First-principles data

compound & symmetry & theory & result \\
\hline
Na$_3$SiO$_3$(OH)·H$_2$O & P2$_1$/c & r²SCAN & mean Bader basin volume (Na) 8.6 Å³; mean Bader basin volume (H) 1.6 Å³; mean Bader basin volume (Si) 2.9 Å³; mean Bader basin volume (O) 18.2 Å³ \\
Ca5In & P4/mmm & r²SCAN & mean Bader basin volume (Ca) 34.7 Å³; mean Bader basin volume (In) 55.0 Å³ \\
KUTiO$_5$ & C2/c & r²SCAN+U & mean Bader basin volume (K) 19.5 Å³; mean Bader basin volume (U) 15.6 Å³; mean Bader basin volume (Ti) 8.6 Å³; mean Bader basin volume (O) 17.6 Å³ \\
Li$_{11}$Nb$_{12}$O$_{36}$ & P1 & r²SCAN & mean Bader basin volume (Li) 3.1 Å³; mean Bader basin volume (Nb) 9.1 Å³; mean Bader basin volume (O) 13.8 Å³ \\
Rb2IrF6 & P-3m1 & r²SCAN & mean Bader basin volume (Rb) 23.9 Å³; mean Bader basin volume (Ir) 12.0 Å³; mean Bader basin volume (F) 14.4 Å³ \\
TiV$_{14}$W & Cmmm & r²SCAN & mean Bader basin volume (Ti) 11.0 Å³; mean Bader basin volume (V) 13.3 Å³; mean Bader basin volume (W) 22.2 Å³ \\
CaIn$_4$Ga$_2$ & P4/nbm & r²SCAN & mean Bader basin volume (Ca) 15.9 Å³; mean Bader basin volume (In) 26.8 Å³; mean Bader basin volume (Ga) 24.7 Å³ \\
KLa$_2$TaO$_6$ & C2/m & r²SCAN & mean Bader basin volume (K) 18.2 Å³; mean Bader basin volume (La) 18.6 Å³; mean Bader basin volume (Ta) 10.7 Å³; mean Bader basin volume (O) 15.3 Å³ \\